First-principles data

NaMgBr2Cl (space group No. 62), (101) slab by r²SCAN → E_surf 0.25 J/m^2
Sn3TeS6 (space group C2), (023) surface by r2SCAN+rVV10 → E_surf 0.46 J/m^2
Cs2Au3Br (space group P-3m1), (11-22) surface by r2SCAN+rVV10 → E_surf 0.49 J/m^2
Zr4CN3 (space group No. 164), (01-12) slab by r²SCAN → E_surf 2.17 J/m^2
CaLaNb2O3N3 (space group No. 6), (010) slab by r²SCAN → E_surf 1.32 J/m^2
copper iodide (space group No. 12), (001) slab by r2SCAN+rVV10 → E_surf 0.13 J/m^2
CaNi2O4 (space group Pnma), (201) surface by r²SCAN (remark: perhaps lowered by a distortion) → E_surf 1.35 J/m^2
K2Sn2O3 (space group No. 199), (100) slab by r²SCAN → E_surf 0.54 J/m^2
CuRhO2 (space group No. 194), (10-10) slab by r2SCAN+U → E_surf 1.25 J/m^2
Li3Au5S4 (space group No. 166), (40-41) slab by r²SCAN → E_surf 0.42 J/m^2
BiGeTe3 (space group No. 36), (113) slab by r2SCAN+rVV10 → E_surf 0.35 J/m^2
Sr2CdSb2 (space group No. 36), (011) slab by r2SCAN+rVV10 → E_surf 0.71 J/m^2
BaSrSn (space group No. 62), (100) slab by r²SCAN → E_surf 0.52 J/m^2
PbGdFeTiO6 (space group No. 7), (110) slab by r²SCAN (remark: may be polar) → E_surf 1.08 J/m^2
Mg30CdZnO32 (space group No. 123), (100) slab by r²SCAN → E_surf 1.01 J/m^2
Sc5SiSe4 (space group I4/m), (110) surface by r²SCAN → E_surf 0.73 J/m^2
scandium monosulfide (space group No. 194), (20-21) slab by r²SCAN → E_surf 1.10 J/m^2
HfSn3O8 (space group No. 65), (110) slab by r²SCAN → E_surf 1.48 J/m^2
gamma-germanium monotelluride, (100) slab by r2SCAN+rVV10 → E_surf 0.27 J/m^2
SrLaMnNbO6 (space group No. 7), (111) slab by r2SCAN+U → E_surf 1.18 J/m^2
CuAsTeSe (space group No. 62), (001) slab by r2SCAN+rVV10 → E_surf 0.15 J/m^2
Pb2Se11 (space group No. 1), (001) slab by r2SCAN+rVV10 → E_surf 0.15 J/m^2
ScGa3S6 (space group No. 144), (11-21) slab by r²SCAN → E_surf 0.45 J/m^2
Pd2Be17 (space group No. 187), (0001) slab by r²SCAN → E_surf 1.87 J/m^2